Si-C bond breaking in the Si(OH)₃-CH₂SiH₃ model cluster for SiC or SiCO (etch species: OH⁻, solvent: water), plus 6 explicit H2O, etchant conc. 1 M, proceeding associatively
functional: ωB97M-V/SMD//B3LYP-D4
remark: this method missed its lab check; B3LYP-D4 and ωB97M-V disagree, so the saddle may be misplaced
gas-phase electronic part of the Gibbs energy barrier at 25 °C: 78.1 kJ/mol
continuum solvation part of the Gibbs energy barrier at 25 °C: 29.8 kJ/mol
zero-point part of the Gibbs energy barrier at 25 °C: -2.4 kJ/mol
thermal enthalpy part of the Gibbs energy barrier at 25 °C: -2.3 kJ/mol
entropic (-TΔS) part of the Gibbs energy barrier at 25 °C: 7.4 kJ/mol